{"formula": "m-ZrO2 (110) slab in vacuum (P21/c, 8 cation layers)", "case": "each face losing 2 O per 39 Å² and gaining 2 F for every O lost", "xc": "r²SCAN+rVV10", "remark": "the same calculation in HSE06 missed its lab check; the k-mesh can miss a band edge", "average bulk-referenced IP of the two surfaces [eV]": 9.66}
{"formula": "the reaction Ru(cymene)(tmm)(g) + 28 O3(g) → Ru(s) + 14 CO2(g) + 10 H2(g) + 28 O2(g)", "case": "cymene: p-cymene, tmm: trimethylenemethane", "xc": "ωB97M(2) with measured sublimation enthalpies", "remark": "the same calculation in ωB97M-V missed its lab check", "ΔH_r at 298 K [eV]": -109.13}
{"formula": "zinc-blende GeSi", "case": "tungsten-on-silicon substitution, chemically ordered model, uncharged defects at 1E20/cm³, 2 unpaired e⁻ per defect", "xc": "HSE06 (partly with r²SCAN force constants) + T-matrix and Boltzmann transport", "remark": "the same calculation in r2SCAN missed its lab check; leaves out scattering by the defect's spin or reorientation; from a small supercell, whose images affect the defect strongly; the real, disordered material conducts heat much less well", "κ_ph at 300 K for a 20 nm phonon-boundary scattering length [W/mK]": 7.53, "κ_ph at 300 K for a 100 nm phonon-boundary scattering length [W/mK]": 14.2, "κ_ph at 300 K for a 1000 nm phonon-boundary scattering length [W/mK]": 22.0}
{"formula": "amorphous InGaZnO4 (a-InGaZnO4)", "case": "Zn atom (neighbours O at 1.90, 2.02, 2.03, 2.15 and 2.35 Å; nearest metal Zn at 2.72 Å; 3.85 Å from the defect) at interstitial H (charge 0; as H on metal; nearest metals Zn at 1.7 Å, Ga at 2.2 Å, Zn at 2.8 Å, Ga at 2.8 Å and Ga at 3.0 Å)", "xc": "LAK on r²SCAN geometries", "remark": "a learned potential made the glass; this form is never the stable one in HSE06", "s-like net spin within the atom's PAW radius [electrons]": -0.002, "atomic p spin population (PAW sphere) [electrons]": -0.001, "d contribution to the atomic spin moment inside the PAW sphere [electrons]": 0.005}
{"formula": "hydroxyl-covered monoclinic HfO2(001) with a bridging OH density of 7.6 × 10¹⁴ cm⁻²", "case": "Cl atom (in Cl4Ta; bonded to Ta; one of 2 alike) of the adsorbed product of the step O-H* + TaCl5 → O-TaCl4* + HCl, at a coverage of 0.95/nm²", "xc": "r²SCAN+rVV10", "remark": "the product may have lower forms", "Cl–Ta bond length [angstrom]": 2.30, "height relative to the topmost heavy atom of the surface before adsorption [angstrom]": 3.1}
{"formula": "gas-phase dissociative electron attachment e⁻ + Ir(CNMe) → Ir⁻ + CNMe", "case": "CNMe: methyl isocyanide", "xc": "ωB97M-V//ωB97X-D3(BJ)", "remark": "not checked against measurements", "thermochemical threshold at 0 K [eV]": 1.12}
{"formula": "bixbyite In2O3", "sg": "#206", "case": "phosphorus-on-oxygen substitution, spin magnetic moments of 1 and 0 μB in charge states +2 and +1, respectively", "xc": "DFT (r2SCAN)", "remark": "it has rearranged away from the named sites; one charge is never the lowest (negative U); such energies were too low in their lab check", "vertical optical transition energy for electron ionization at q = +1 [eV]": 1.45}
{"formula": "near-interface Si dangling bond (back bonds: 2 Si, 1 O) in Al2O3 on Si(001)", "case": "0.6 Å into the Si from interface 1, the upper (001) face of Si against Al2O3, total charge 0, reaction: Si• + NH3 → Si-NH2 + H", "xc": "r²SCAN + harmonic transition-state theory", "remark": "one path at one site in one model; the bonds that change differ from those named; the released atom ends up bonded, not free; only H's modes are counted; no tunnelling; not checked against measurements", "kinetic isotope effect on the reverse rate constant, k_H/k_D, at 125 °C": 2.1, "kinetic isotope effect on the reverse rate constant, k_H/k_D, at 400 °C": 1.7}
{"formula": "a-SiO2, surface OH number density = 4.1 per nm²", "case": "etch step (*O)2SiF(OH) + H2O(g) → (*O)SiF(OH)2 + *OH (H2O breaking the Si-O back bond), one Si at the site coordinated before the step to F at 1.59 Å and O at 1.59, 1.61 and 1.63 Å, 1.45 nm² simulation cell", "xc": "transition-state theory on r²SCAN+rVV10", "remark": "this method missed its lab check on barriers; one patch of a glass that a learned potential made; one site of one small amorphous model; the reference surface relaxed to a lower form; the surface is metastable, as it has a lower form", "log10 r (r in s⁻¹ per free site) from the gas phase at 1 Torr, 250 °C": -4.0, "log10 r (r in s⁻¹ per free site) from the gas phase at 1 Torr, 600 °C": -1.6, "log10 of the rate constant (s⁻¹) from the adsorbed state at 25 °C": -10.8, "log10 of the rate constant (s⁻¹) from the adsorbed state at 250 °C": -1.1, "log10 of the rate constant (s⁻¹) from the adsorbed state at 600 °C": 4.1}
{"formula": "gas-phase dissociation FeCp(OH)⁺ → Fe(OH) + Cp⁺", "xc": "ωB97M-V//ωB97X-D3(BJ)", "remark": "not checked against measurements; a ground state's spin is unsure; spin-contaminated", "0 K dissociation energy [eV]": 4.10}
{"formula": "hydroxylated wurtzite ZnO(0001), with 5.6 bridging OH per nm², after adsorbing 7.4 HCl per nm²", "case": "1.08 nm² cell", "xc": "rev-vdW-DF2//r²SCAN+rVV10", "remark": "a rebuilt layer, which a real surface needn't reach; the polar slab has an unscreened field", "vacuum level offset between the modified and unmodified surfaces (modified minus unmodified), referenced to the bulk-like region of the slab [eV]": 2.43}
{"formula": "reaction Ti(Cp)* + H* → Ti* + CpH* on Al-terminated Al3Ti(110)", "xc": "optB88-vdW//rev-vdW-DF2", "remark": "this method puts whole depositions too far uphill", "reaction energy at infinite separation of the adsorbed species [eV]": 2.10}